TiSrLiH6 (F-43m) (-3% [111] uniaxial strain) was studied in RPBE, where its magnetic moment equals 0.11 Bohr magnetons per atom.
HfGe2TiO8 (C2/m) was studied in GGA-PBEsol, where its formation energy equals -2.55 eV/atom.
Ba2SrTi3O9 (Cmmm) was studied in GGA-PBEsol, where its calculated energy gap equals 1.79 eV.
Within GGA-PBE, Ag2LiCl2Br (P3m1) (+3% biaxial strain in the (0001) plane, other dimensions held) is found to have a strain energy per atom of 8.288 meV per atom and a mean in-plane stress σ∥ (positive = tensile) of 1.847 GPa.